Simulation summary

compound; system; functional; remark; result
bare TiN(100); "reaction [C6H5N]H* + ZnEt2 → [C6H5N]ZnEt* + C2H6 (ZnEt2 = diethylzinc) at a full inhibitor layer of aniline (bound by aniline → C6H6N* + ½ H2; 4.5 per nm²), less one molecule per cell,, 1.78 nm² cell, gas at 10 Pa"; transition-state theory on optB88-vdW//r²SCAN+rVV10; "not checked against measurements; its electronic state is in doubt; with estimated vibrations"; "base-10 logarithm of the per-site net rate in s⁻¹ at 150 °C, assuming no competing reactions -9.4; base-10 logarithm of the per-site net rate in s⁻¹ at 250 °C, assuming no competing reactions -7.5; base-10 logarithm of the per-site net rate in s⁻¹ at 350 °C, assuming no competing reactions -6.2"
hydroxylated monoclinic HfO2(-111), with 2.3 terminal OH and 2.3 bridging OH per nm²; "tetrakis(dimethylamido)hafnium adsorbed on a full inhibitor layer of aniline (bound by aniline + OH* → C6H6N* + H2O; 4.6 per nm²), 1.31 nm² cell"; optB88-vdW//r²SCAN+rVV10; not checked against measurements; molecular adsorption energy, E(surface + molecule) − E(surface) − E(molecule) -0.86 eV
a-SiO2 with a surface OH coverage of 4.1 per nm²; "H2O adsorbed on a full inhibitor layer of butanoic acid (bound by nPrCOOH + OH* → C4H7O2* + H2O; 3.4 per nm²), 1.45 nm² surface unit cell"; transition-state theory on HSE06-D3(BJ)//r²SCAN+rVV10; "r2SCAN+rVV10 missed its lab check on layers' densities and losses; one patch of a glass that a learned potential made; the slab has a lower form"; "Arrhenius activation energy of molecular desorption at 250 °C 0.34 eV; log10[k_des,mol (s⁻¹)] at 150 °C 12.0; log10[k_des,mol (s⁻¹)] at 250 °C 12.8"
bare ruthenium(0001); "reaction Ru(EtCp)2 → C14H17Ru* + H* (by C-H scission; Ru(EtCp)2 = bis(ethylcyclopentadienyl)ruthenium) at a full inhibitor layer of 1-hexene (bound by BuCHCH2 → C6H11* + ½ H2; 4.4 per nm²), less one molecule per cell,, 1.57 nm² surface unit cell"; optB88-vdW//r²SCAN+rVV10; not checked against measurements; adsorbed-product state energy with respect to the isolated reactants -0.93 eV
bare W(110); "reaction [C4H9S]* + AlMe2(OiPr) → Me* + [C4H9S]AlMe(OiPr) (AlMe2(OiPr) = isopropoxodimethylaluminium) at a full inhibitor layer of butanethiol (bound by BuSH → C4H9S* + ½ H2; 6.1 per nm²), less one molecule per cell,, 1.48 nm² cell, gas at 10 Pa"; transition-state theory on rev-vdW-DF2//r²SCAN+rVV10; "not checked against measurements; from a constrained structure, not a true saddle; the reference layer relaxed to a lower form; with estimated vibrations"; log k (base 10, k in s⁻¹) for the surface reaction from the adsorbed state at 250 °C 1.3